Within rev-vdW-DF2, *CCCHO + *O → *CCCO + *OH on Rh(100) (remark: this method missed its lab check) is found to have an activation barrier from the separately adsorbed reactants of 1.38 eV.
Within r2SCAN+rVV10//rev-vdW-DF2, the surface reaction of adsorbed ZrF₄ with adsorbed H, giving adsorbed ZrF₃ and HF, on the Al-terminated (110) face of D0₂₃-type ZrAl₃ (remark: the same calculation in rev-vdW-DF2 missed its lab check; a lower minimum lies just before the saddle) is found to have an activation barrier from the separately adsorbed reactants of 3.34 eV.
Within RPBE//rev-vdW-DF2, *OC(O)CHC(O)O + *O → *OC(O)CC(O)O + *OH on Pt(111) is found to have an activation barrier from the separately adsorbed reactants of 1.57 eV.
the conversion of Ta(CH₃)₃Cl₂* + H* to Ta(CH₃)₃Cl* + HCl* on the N termination of ε-TaN(101̄1) was studied in rev-vdW-DF2 (remark: this method missed its lab check; a much lower path may exist; only an estimate, as no saddle converged; a reactant or product has no intact minimum), where its activation barrier from the separately adsorbed reactants equals 2.69 eV.
the step from cyclo[CCH(O)CH₂CH₂CCHCH₂CH₂]* and O* (initial state) to cyclo[CCCH₂CH₂CCH(O)CH₂CH₂]* and OH* (final state) on the Ir(100) facet was studied in optB88-vdW//rev-vdW-DF2 (remark: the same calculation in rev-vdW-DF2 missed its lab check), where its activation barrier from the separately adsorbed reactants equals 1.16 eV.
Within r2SCAN+rVV10//rev-vdW-DF2, the reaction Co(iPr-amd)2* + O* → Co(iPr-amd)* + CH3CH(CH3)NC(CH3)(O)NCH(CH3)CH3* on Co(0001) (iPr-amd: N,N'-diisopropylacetamidinate) (remark: the same calculation in rev-vdW-DF2 missed its lab check; its magnetic state may differ from rev-vdW-DF2's; close to its periodic image, so may depend on the cell's size; the barrier may be too low, as DFT didn't follow the whole path; the barrier may be far too high, as the path may not begin at the reactant's lowest pose; only an estimate, as no saddle converged) is found to have an activation barrier from the separately adsorbed reactants of 2.51 eV.
Within rev-vdW-DF2, AlH(CH₃)₂Cl* + Cu* → Al(CH₃)₂Cl* + CuH* on θ-CuAl₂(101) with mixed Al/Cu termination (remark: this method missed its lab check; a bond is so stretched that an adsorbate may be little more than its pieces; the saddle has no imaginary mode on a rigid slab) is found to have an activation barrier from the separately adsorbed reactants of 0.33 eV.
the Si₃H₈(a) + F(a) → SiH₃SiH₂SiH₂(a) + HF(a) reaction on the Si-terminated (101̄1) slab of hexagonal MoSi₂ was studied in r2SCAN+rVV10//rev-vdW-DF2 (remark: the same calculation in rev-vdW-DF2 missed its lab check; the surface itself rearranges), where its activation barrier from the separately adsorbed reactants equals 1.57 eV.
Within r2SCAN+rVV10//rev-vdW-DF2, the reaction HCl* + O* → OH* + Cl* on Ni(111) (remark: the same calculation in rev-vdW-DF2 missed its lab check; the path may rise further; only an estimate, as no saddle converged; the top lies below the separated reactants or products) is found to have an activation barrier from the separately adsorbed reactants of -0.17 eV.
the reaction Ru(cymene)(tmm)* + O* → Ru(cyclo[C(CH(CH3)2)CHCHC(CH2)CHCH])(tmm)* + OH* on Ru(0001) precovered with 5.0 O per nm² (1.59 nm² cell, cymene: p-cymene, tmm: trimethylenemethane) was studied in optB88-vdW//rev-vdW-DF2 (remark: the same calculation in rev-vdW-DF2 missed its lab check on clean surfaces' barriers), where its activation barrier from the separately adsorbed reactants equals 1.36 eV.
the reaction Mo(CH2CHCH2)Cp(CO)2* + H* → Mo(CH2CHCH2)(CO)2* + CpH* on Mo(321) was studied in r2SCAN+rVV10//rev-vdW-DF2 (remark: the same calculation in rev-vdW-DF2 missed its lab check; an adsorbate's ring lies on the surface, and has nearly left its metal; the barrier may be far too high, as the path may not begin at the reactant's lowest pose; only an estimate, as no saddle converged), where its activation barrier from the separately adsorbed reactants equals 1.38 eV.
Within RPBE//rev-vdW-DF2, the surface reaction TiI₄* + SiCl₃* ⟶ TiI₃* + SiCl₃I* on the Si/Ti-terminated Ti₅Si₃(0001) slab (remark: the program warned about an electronic state; the barrier may be too low, as DFT didn't follow the whole path) is found to have an activation barrier from the separately adsorbed reactants of 1.65 eV.
the reaction Hf(N(CH3)2)(NH2)(Cp)* + H* → Hf(NH2)(Cp)* + HN(CH3)2* on Hf/N-terminated HfN(100) was studied in RPBE//rev-vdW-DF2 (remark: the saddle is only one stage's, and another may be higher; DFT didn't follow the whole path), where its activation barrier from the separately adsorbed reactants equals 2.04 eV.
the reaction ScI3* + SiH3* → ScI2* + SiH3I* on Sc/Si-terminated ScSi(010) (axes c < a < b) was studied in r2SCAN+rVV10//rev-vdW-DF2 (remark: the same calculation in rev-vdW-DF2 missed its lab check; the barrier may be too low, as DFT didn't follow the whole path; the path's real top is probably higher; only an estimate, as no saddle converged; the top lies below the separated reactants or products), where its activation barrier from the separately adsorbed reactants equals 1.16 eV.
Within rev-vdW-DF2, the reaction HfCp2* + H* → Hf(Cp)* + CpH* on Si-terminated HfSi(210) (axes b < c < a) (remark: this method missed its lab check; the saddle is only one stage's, and another may be higher; a lower path, on which other bonds change too, may exist; DFT didn't follow the whole path) is found to have an activation barrier from the separately adsorbed reactants of 1.47 eV.
MoI₄* + Si* → MoI₃* + SiI* on Mo₃Si(110) (Si termination, precovered with 17.7 Si per nm²) (1.35 nm² surface supercell) was studied in r2SCAN+rVV10//rev-vdW-DF2 (remark: the same calculation in rev-vdW-DF2 missed its lab check on clean surfaces' barriers; the surface itself rearranges; the search may have missed a lower arrangement of the layer; the path may rise further; only an estimate, as no saddle converged), where its activation barrier from the separately adsorbed reactants equals 0.70 eV and its reverse activation barrier from the separately adsorbed products equals 2.30 eV.